Calculated properties

With HSE06-D3(BJ)//r²SCAN+rVV10, we obtain for the reaction C2H3O2* + H* → AcOH at a full inhibitor layer of acetic acid (bound by AcOH + OH* → C2H3O2* + H2O; 0.7 per nm²) on methyl-functionalized amorphous SiO₂ (model of SiOCH) with 2.8 Si-CH₃/nm² and 1.4 OH/nm² (1.45 nm² surface unit cell) (remark: r2SCAN+rVV10 missed its lab check on layers' densities and losses; a lower path may exist; one patch of a glass that a learned potential made; the products lie above the transition state; the saddle may be that of another motion; the slab may have a lower form) an activation energy barrier of 0.90 eV.